Computed values

Within PBEsol, orthorhombic Al2PAs (Ima2) is found to have a volume of 22 Å³ per atom. Within r2SCAN, SnGeN2 (I-42d) (at 4 GPa) is found to have a volume of 14 Å³ per atom. monoclinic AlGa7P3As5 (Cm) was studied in PET-OMAD-S (machine-learned potential), where its volume equals 22 Å³ per atom. Within PET-OMAD-S (machine-learned potential), trigonal Al2Nb3TiC2 (P-3m1) (-1% biaxial strain in the (0001) plane) is found to have a volume of 14 Å³ per atom.